Computed values

HSE06 on r2SCAN geometries gives a Ga atom (neighbours O at 1.85, 1.86, 1.89, 1.95 and 2.31 Å; nearest metal Ga at 2.96 Å; 2.68 Å from the defect) at interstitial H (charge 0; as unbonded H; nearest metals Ga at 2.4 Å, Ga at 2.4 Å, Ga at 2.5 Å, Ga at 2.7 Å and Ga at 3.0 Å) in amorphous Ga2O3 (remark: a learned potential made the glass; this method's Ga and In couplings were 30 to 70% too small in two measured radicals; the isotropic part lacks core polarization; this form is never the stable one in HSE06) an isotropic component of the ⁶⁹Ga hyperfine coupling tensor of -24.3 MHz, a ⁶⁹Ga hyperfine tensor eigenvalue closest to zero of -23.8 MHz, a ⁶⁹Ga hyperfine coupling Ayy (intermediate-magnitude principal value) of -24.3 MHz and a principal value of A(⁶⁹Ga) with the largest magnitude of -24.9 MHz.